| Crystal | Space group | System | Functional | Result |
|---|---|---|---|---|
| PbHgSe2 | P3m1 | - | r²SCAN+rVV10 | volume 29.4 Å³ per atom |
| FeGeW | No. 216 | temperature: 300 | Boltzmann equation in r²SCAN | mean lattice thermal conductivity at 300 K by the Boltzmann equation in r2SCAN 33.81 W/(m K); lattice thermal conductivity in its worst direction at 300 K by the Boltzmann equation in r2SCAN 33.81 W/(m K); ratio of the best direction's lattice thermal conductivity to the worst's at 300 K by the Boltzmann equation in r2SCAN 1.00; mean width of the phonons, as a share of their frequency, at 300 K by the Boltzmann equation in r2SCAN 0.40 %; share of the lattice thermal conductivity that is tunnelling between modes at 300 K by the Boltzmann equation in r2SCAN 0.00 % |